Computed values

a V_S–Cl complex near the a-HfO2/1L-WS2 interface (at a depth of 1.5 Å in single-layer WS2 from interface 1) was studied in HSE06+D3(BJ) (remark: one site in one model; a metastable level; includes a wider rearrangement of the stack; this method missed its lab check), where its ε(+1/0) − E_VBM (monolayer WS2) equals 1.65 eV.